Task: estimate the strained cells' levels (r2SCAN, without spin-orbit coupling) result for marcasite-type RuTe₂ (temperature: 600, bands: hse06, carriers: electrons, doping: 19).
Answer: electron deformation potential 3.3 eV

Q: What does strained cells' levels (r2SCAN, without spin-orbit coupling) give for wurtzite GaSb in P6₃mc, no. 186 (temperature: 900, bands: hse06, carriers: electrons, doping: 19)?
A: The electron deformation potential is 8.3 eV.

Q: What does strained cells' levels (r2SCAN, without spin-orbit coupling) give for Se2S in P21/c (temperature: 900, bands: hse06, carriers: electrons, doping: 19)?
A: The electron deformation potential is 1.1 eV.

Q: What does strained cells' levels (r2SCAN, without spin-orbit coupling) give for Mg3 Mo1 O6 in R3, no. 146?
A: The electron deformation potential is 0.9 eV.